compound & symmetry & case & theory & remark & result \\
\hline
an antiparallel bilayer of PtSe2 sliding from AbC AcB to AbC BaC stacking & - & at +4% biaxial strain, sites lettered from the bottom, anions in capitals & DFT-LDA & the same calculation in r2SCAN+rVV10 missed its lab check & width of a shear domain wall (Frenkel-Kontorova model) 2.64 nm \\
ClF$_3$/wz-ZnO(10-10), hydroxylated (terminal OH: 3.0 nm⁻², bridging OH: 3.0 nm⁻², H$_2$O: 3.0 nm⁻²) & - & coverage 0.75 per nm², reacted: split into OFCl (with O from the surface, unbound) and 2 × F (on Zn), 2 Cl-F bonds opened & HSE06-D3//r2SCAN+rVV10 & not checked against measurements; other products may be lower & reactive adsorption energy from the gas (negative if exothermic) -2.51 eV \\
aqueous In-P scission with OH⁻ as the etching species (In(OH)$_2$(H$_2$O)-PH$_2$ cluster for InP) & - & 3 further explicit waters, etchant at 1 mol/L, an alternative to the lowest path found, hydrolysis & ωB97M-V/SMD//B3LYP-D4 & this method missed its lab check; the metal has fewer neighbors than in many solids, so may react far more easily than its film; the metal may hold too few waters; ωB97M-V's barriers on metals are below measured ones & Gibbs energy barrier at 25 °C (largest rise from the reactants or any minimum reached first) 118.6 kJ/mol \\
Ge (germanium) & Fd-3m, #227 & in biaxial tension in (100), equal strains in the plane, free along its normal & GGA-PBEsol & not checked against measurements & ideal biaxial strength (first peak of the true stress) 8.37 GPa; engineering biaxial strain at the peak stress 15.3 % \\
zinc-blende GaAs & F-43m & - & GGA-PBEsol & - & on-site force constant of As (in any direction) 10.9 eV/Å² \\
InGaZnO$_4$ in a low-density amorphous state at 5.24 g/cm³ & - & Zn atom (bonded to 3 O and 1 H; to 4 O without the defect; 2.00 Å from the defect) at an O vacancy holding one H (charge -1; as H on metal; the missing O was bonded to 2 Ga and 1 Zn; nearest metals Ga at 1.8 Å, Zn at 2.0 Å, Ga at 2.8 Å, Zn at 3.1 Å and Zn at 3.6 Å) & r²SCAN & such values missed their lab check; a learned potential made the glass; it may ionize in a larger cell; metals trap two of the electrons, and in HSE06 such forms are almost never as stable as charge +1 & quadrupole coupling C_Q of ⁶⁷Zn 41.6 MHz; field-gradient asymmetry η 0.29 \\
alpha-quartz silicon(IV) oxide & P3$_2$21, #154 & As$_{Si}$-B$_{Si}$ pair, charge +1, spin 1/2, about C1 symmetry, nucleus: O with 2 Si at 1.61 to 1.63 Å, 4.72 Å from the atom with the most spin & HSE & HSE06, which gave the structure, may spread the hole too far & isotropic ¹⁷O hyperfine coupling a -5.12 MHz; axial ¹⁷O hyperfine coupling b (A∥ = a + 2b) -1.89 MHz; quadrupole coupling eQVzz/h of ¹⁷O -5.64 MHz; field-gradient asymmetry η 0.27; net spin on the atom (in its Voronoi cell) 0.010 electrons; net s spin on the atom (in its PAW sphere) 0.001 electrons \\
Si4O5N2 on Si(001) & - & interstitial H (charge -1; 1.9 Å into the Si from the interface; nearest its centre are H at 0.0 Å, Si at 1.7 Å and Si at 1.8 Å) in a stack & PBEsol on HSE06 geometries & atoms' shifts narrowly missed their lab check; one small model of the interface & initial-state Si 2p binding-energy shift caused by the defect (one atom 4.1 Å from the defect's centre) -0.57 eV; initial-state O 1s binding-energy shift caused by the defect (one atom 4.1 Å from the defect's centre) -0.30 eV; initial-state Si 2p binding-energy shift caused by the defect (one atom 4.2 Å from the defect's centre) -0.34 eV \\
the gas-phase dissociative ionization e⁻ + BF2(OH2) → BF(OH2)⁺ + F + 2 e⁻ & - & - & r2SCAN-D4//ωB97X-D3(BJ) & not checked against measurements & thermochemical threshold energy at 0 K 13.04 eV \\
Hf$_{0.5}$Zr$_{0.5}$O$_2$:Mg (Pca2₁, 3.12% cation-site substitution, 1.56% of O sites vacant for charge balance) & - & (001) film at +1% biaxial strain, one quasi-random Zr16Hf15MgO63 cell, single domain, axis 1 the long one and 3 along the polarization as counted from fluorite & GGA-PBEsol & not checked against measurements & elastic constant C11 313 GPa; elastic constant C22 363 GPa; elastic constant C33 357 GPa; elastic constant C23 116 GPa; elastic constant C13 95 GPa; elastic constant C12 112 GPa \\
amorphous Ga-Zn oxide (Ga:Zn = 1:1) & - & O atom (bonded to 1 Ga and 3 Zn; 3.41 Å from the defect) at an O vacancy (charge +2; the missing O was bonded to 2 Ga and 1 Zn; nearest metals Ga at 1.9 Å, Ga at 2.0 Å, Zn at 2.2 Å, Zn at 3.1 Å and Ga at 3.2 Å) & r²SCAN & not checked against measurements; a learned potential made the glass; without the cell's charged background, about 0.2 eV higher per unit of positive charge; with the core hole its sign may differ & initial-state O 1s binding-energy shift (relative to its element's mean in the defect-free film) 0.59 eV; initial-state O 1s binding-energy shift (relative to the same atom without the defect) 0.23 eV \\
α-aluminium oxide & - & Rh$_{i}$ center, charge +3, atom: Al with 6 O at 1.86 to 1.91 Å, 1 Rh at 2.25 Å and 1 Al at 2.30 Å, part of the defect & r2SCAN ΔSCF & such values missed their lab check, which had only other elements & core-level Al 2p binding-energy shift (relative to the perfect crystal) 1.54 eV; initial-state part of the Al 2p shift (relative to the perfect crystal) 1.83 eV; final-state (screening) part of the Al 2p shift (relative to the perfect crystal) -0.29 eV \\
Ce-alloyed polar Pca2₁ Hf$_{0.5}$Zr$_{0.5}$O$_2$ with Ce on 12.5% of cation sites & - & (001) film at 0% biaxial strain, one quasi-random Hf14Zr14Ce4O64 cell, single domain, axis 1 the long one and 3 along the polarization as counted from fluorite & DFT-LDA & not checked against measurements & piezoelectric constant d33,f of a clamped film (along its normal) -4.43 pm/V \\
free-standing h-BN monolayer with one B vacancy, the 3 atoms bordering it swapped for O, plus one Sb adatom & - & - & HSE06+rVV10 on r2SCAN+rVV10 geometries & not checked against measurements; assumes that the spin changes freely & barrier to pass through the sheet from where it lands 5.32 eV \\
reaction RuH$_2$(g) + e⁻ → RuH⁺(g) + H⁻(g) + e⁻ & - & - & CCSD(T)//ωB97X-D3(BJ) & not checked against measurements; a ground state's spin is unsure & thermochemical threshold energy at 0 K 10.05 eV \\
an adlayer of atomic Cl on Si-terminated TaSi2(10-12) & - & 1.53 nm² cell & rev-vdW-DF2 & the surface itself rearranges; at best metastable in rev-vdW-DF2 & work function (9.2 per nm²) 5.46 eV; mean Bader charge per adsorbate (9.2 per nm²) -0.67 e \\
AlH$_3$F adsorbed on the Al-terminated RuAl(100) surface & - & - & optB88-vdW//rev-vdW-DF2 & the same calculation in rev-vdW-DF2 missed its lab check & formation energy (against Al(s), HF(g) and H2(g)) -3.84 eV \\
wurtzite AlN doped with 33.3% Gd on the cation sites & - & (0001) film at -3% biaxial strain, one quasi-random Al32Gd16N48 cell, uniform polarization reversal through the layered hexagonal structure & GGA-PBEsol & - & spontaneous polarization (half the charge switched along c) 123.5 μC/cm² \\
antipolar Pbca phase of ZrO$_2$ with Bi substituted on 18.8% of the cation sites and 4.69% of the O sites vacant for charge compensation & - & stress-free, one quasi-random Zr26Bi6O61 cell & DFT-LDA & not checked against measurements; a more distorted form of the stress-free polar phase is lower & energy relative to the polar Pca21 phase -4.5 meV per formula unit \\
aqueous cleavage of the Si-H bond of SiH(SiH3)2-H (a cluster model of silicon) by HF with HCl & - & 3 further explicit waters, etchant at 1 mol/L, its parts already together, direct path with no adduct & LC-ωPBE-D3(BJ)/SMD//B3LYP-D4 & this method missed its lab check; the change with temperature is unreliable & log10 of the Eyring rate per bond in s⁻¹ (80 °C, 1 mol/L of preassociated etchant) -3.1 \\
gas-phase reaction Bi(NH2)3 → Bi(NH2)2 + NH2 & - & - & a collision-limit estimate on ωB97M(2)//PBE0-D3(BJ) & not checked against measurements & log10 of an upper bound on the high-pressure rate constant in s⁻¹ (200 °C) -9.0; log10 of an upper bound on the high-pressure rate constant in s⁻¹ (300 °C) -4.2; log10 of an upper bound on the high-pressure rate constant in s⁻¹ (400 °C) -0.9 \\
gaseous BH2(PH3) & - & name: dihydrido(phosphine)boron & ωB97X-D3(BJ) & - & B-H distance (center to ligand) 1.192 Å; B-P distance 1.848 Å; H-B-H angle 127 degrees; H-B-P angle 116 degrees \\
non-crystalline In–Ga–Zn oxide with [In]:[Ga]:[Zn] = 3:2:1 & - & Ga atom (bonded to 5 O; to 6 O without the defect; 2.13 Å from the defect) at an O vacancy (charge +2; the missing O was bonded to 3 In and 1 Ga; nearest metals Ga at 2.1 Å, In at 2.3 Å, In at 2.4 Å, In at 2.8 Å and Zn at 2.9 Å) & LAK on r2SCAN geometries & such values missed their lab check; a learned potential made the glass; includes a lasting rearrangement of the glass & quadrupole coupling C_Q of ⁷¹Ga 9.4 MHz \\
InAs (indium monoarsenide) & F-43m, #216 & Si solute atom at an In lattice site, coherent TB on (111),, a rotation twin, charge +1 & r²SCAN & - & Bader charge of Si (on the site nearest the fault plane) 1.06 e; distance from Si to its nearest atom (on the site nearest the fault plane) 2.42 Å; Bader charge of Si (far from the fault) 1.07 e; distance from Si to its nearest atom (far from the fault) 2.416 Å \\